At the HSE06 level, a chlorine atom occupying a carbon lattice site complexed with a vanadium atom occupying a silicon lattice site in 4H-SiC (4H polytype, charge +3, spin 1/2, on the quasi-cubic site of C and the quasi-cubic site of Si, about Cs symmetry, nucleus: V with 4 C at 1.88 to 2.22 Å, 1 Cl at 2.47 Å and 3 Si at 2.57 to 2.62 Å, part of the defect and with the most spin) shows a net spin on the atom (in its Voronoi cell) of 0.973 electrons, a net s spin on the atom (in its PAW sphere) of 0.007 electrons and a net d spin on the atom (in its PAW sphere) of 0.946 electrons.
According to r2SCAN on HSE06 geometries, Ge on Zr's site next to Nb on Zr's site in monoclinic ZrO2 in P21/c (charge -2, spin 1/2, about C1 symmetry, nucleus: O with 1 Nb at 2.02 Å and 2 Zr at 2.11 to 2.16 Å, 2.02 Å from the atom with the most spin) has a net spin on the atom (in its Voronoi cell) of 0.031 electrons.
At the HSE06 level, a cobalt atom occupying a silicon lattice site in Si₂N₂O in Cmc2₁, #36 (charge +1, spin 3, about C1 symmetry, nucleus: Si with 1 O at 1.63 Å and 3 N at 1.71 Å, 3.18 Å from the atom with the most spin) shows a net spin on the atom (in its Voronoi cell) of 0.010 electrons, a net s spin on the atom (in its PAW sphere) of 0.001 electrons, a net p spin on the atom (in its PAW sphere) of 0.004 electrons and a net d spin on the atom (in its PAW sphere) of 0.006 electrons.
At the PBEsol on HSE06 geometries level, a substitutional gallium dopant complexed with a substitutional sulfur dopant in Ge (at the measured lattice, charge 0, spin 1/2, about C3v symmetry, nucleus: Ge with 4 Ge at 2.45 to 2.46 Å, 2.45 Å from the atom with the most spin, mean of 6 alike) (remark: the cell is far too small for this state; sensitive to the k-mesh) shows a net spin on the atom (in its Voronoi cell) of 0.012 electrons.
According to HSE06, a hafnium atom occupying an aluminum lattice site complexed with a scandium atom occupying an aluminum lattice site in AlN (charge -1, spin 1, about Cs symmetry, nucleus: Hf with 5 N at 2.05 to 2.79 Å, part of the defect and with the most spin) has a net spin on the atom (in its Voronoi cell) of 0.659 electrons, a net s spin on the atom (in its PAW sphere) of 0.006 electrons, a net p spin on the atom (in its PAW sphere) of 0.008 electrons and a net d spin on the atom (in its PAW sphere) of 0.498 electrons.
At the DD-PBE0 on HSE06 geometries level, a hafnium atom occupying a silicon lattice site complexed with a nitrogen atom occupying an oxygen lattice site in low quartz (SiO₂) (charge +2, spin 1/2, about C1 symmetry, nucleus: Hf with 5 O at 1.87 to 2.47 Å and 1 N at 2.15 Å, part of the defect, 2.15 Å from the atom with the most spin) shows a net spin on the atom (in its Voronoi cell) of 0.003 electrons.
At the r2SCAN on HSE06 geometries level, a fluorine atom occupying an oxygen lattice site complexed with an yttrium atom occupying a hafnium lattice site in ordered Hf₀.₅Zr₀.₅O₂ in Pc, #7 (polar orthorhombic phase, Hf and Zr in alternate (001) planes, charge +1, spin 1/2, on the O site with 2 Hf and 1 Zr at a mean 2.11 Å, about C1 symmetry, nucleus: Hf with 7 O at 2.00 to 2.25 Å, 3.13 Å from the atom with the most spin) (remark: a lower, rearranged state exists) shows a net spin on the atom (in its Voronoi cell) of -0.006 electrons.
At the DD-PBE0 on HSE06 geometries level, a lanthanum atom occupying a hafnium lattice site complexed with a tantalum atom occupying a hafnium lattice site in m-HfO₂ (charge -1, spin 1/2, about C1 symmetry, nucleus: La with 7 O at 2.25 to 2.45 Å, part of the defect, 3.35 Å from the atom with the most spin) shows a net spin on the atom (in its Voronoi cell) of 0.002 electrons.
According to PBEsol on HSE06 geometries, Al on Sn's site next to Ga on Sn's site in rutile SnO2 in P42/mnm (charge -1, spin 1/2, about Cs symmetry, nucleus: Sn with 6 O at 2.05 to 2.09 Å, 4.79 Å from the atom with the most spin, mean of 2 alike) has a net spin on the atom (in its Voronoi cell) of 0.000 electrons.
At the HSE06 level, interstitial Fe in zinc-blende GaAs in F-43m (charge +2, spin 2, about C3v symmetry, nucleus: Ga with 4 As at 2.43 to 2.55 Å, 5.02 Å from the atom with the most spin, mean of 3 alike) shows a net spin on the atom (in its Voronoi cell) of 0.018 electrons, a net s spin on the atom (in its PAW sphere) of 0.001 electrons, a net p spin on the atom (in its PAW sphere) of 0.013 electrons and a net d spin on the atom (in its PAW sphere) of 0.003 electrons.
At the HSE06 level, a substitutional platinum dopant complexed with a substitutional tin dopant in Si (charge +1, spin 1/2, about Cs symmetry, nucleus: Pt with 3 Si at 2.34 to 2.35 Å and 1 Sn at 2.59 Å, part of the defect, 2.35 Å from the atom with the most spin) shows a net spin on the atom (in its Voronoi cell) of 0.185 electrons, a net s spin on the atom (in its PAW sphere) of -0.001 electrons, a net p spin on the atom (in its PAW sphere) of 0.028 electrons and a net d spin on the atom (in its PAW sphere) of 0.037 electrons.
According to PBEsol on HSE06 geometries, interstitial Pt in wurtzite GaN in P63mc (charge +3, spin 1/2, about C1 symmetry, nucleus: Pt with 6 N at 2.05 to 2.40 Å and 4 Ga at 2.40 to 2.71 Å, part of the defect and with the most spin) (remark: this charge is never the stable one) has a net spin on the atom (in its Voronoi cell) of 0.418 electrons.
At the PBEsol on HSE06 geometries level, a carbon atom occupying an oxygen lattice site complexed with a carbon atom occupying an oxygen lattice site in alpha-Al₂O₃ in R-3c, #167 (charge +1, spin 1/2, about C1 symmetry, nucleus: Al with 5 O at 1.86 to 1.97 Å and 1 C at 2.04 Å, 2.78 Å from the atom with the most spin) shows a net spin on the atom (in its Voronoi cell) of 0.048 electrons.
At the HSE06 level, a silicon-on-nitrogen antisite complexed with a titanium atom occupying a silicon lattice site in β-Si₃N₄ (charge +3, spin 1, on the N site with 3 Si at a mean 1.74 Å, about Cs symmetry, nucleus: Si with 4 N at 1.72 to 1.80 Å, 3.67 Å from the atom with the most spin, mean of 2 alike) shows a net spin on the atom (in its Voronoi cell) of 0.001 electrons, a net s spin on the atom (in its PAW sphere) of 0.001 electrons and a net p spin on the atom (in its PAW sphere) of 0.001 electrons.
According to r2SCAN on HSE06 geometries, Mn on Ti's site in rutile TiO2 in P42/mnm (charge 0, spin 3/2, about D2h symmetry, nucleus: Ti with 6 O at 1.92 to 2.00 Å, 3.56 Å from the atom with the most spin, mean of 4 alike) has a net spin on the atom (in its Voronoi cell) of 0.007 electrons.
At the HSE06 level, an iron atom occupying a boron lattice site in BN in F-43m, #216 (charge -1, spin 2, about D2d symmetry, nucleus: Fe with 4 N at 1.84 Å, part of the defect and with the most spin) shows a net spin on the atom (in its Voronoi cell) of 3.346 electrons, a net s spin on the atom (in its PAW sphere) of 0.020 electrons, a net p spin on the atom (in its PAW sphere) of 0.144 electrons and a net d spin on the atom (in its PAW sphere) of 3.126 electrons.